Simulation summary

Calculations on the recoil ejection of AlO from the surface of (110)-oriented aluminum with 1.1 × 10¹⁴ oxygen atoms/cm² added to its bare surface (kick along the outward normal to the group AlO as a whole with ligands that it shared with its neighbours, which has 6 Al-Al and 2 O-Al bonds to the surface and whose Al lies 0.43 Å below the highest atom, 0.90 nm² cell at 0 K) with r2SCAN molecular dynamics (remark: not checked against measurements) yield an outward kinetic energy left to the Al2O once it has escaped (estimated after a recoil of 6.105 eV) of 0.16 eV, an outward kinetic energy left to the Al2O once it has escaped (estimated after a recoil of 7.485 eV) of 0.93 eV and an outward kinetic energy left to the Al2O once it has escaped (estimated after a recoil of 8.539 eV) of 1.57 eV.